Computed values

| Compound | Case | Method | Remark | Shortest adsorbate–surface O–Ti distance [Å] |
|---|---|---|---|---|
| dicobalt hexacarbonyl tert-butylacetylene adsorbed on bare TiN(100) | coverage 0.56 per nm², intact | rev-vdW-DF2 | partly dissociated, with a bond stretched by over 18% | 2.25 |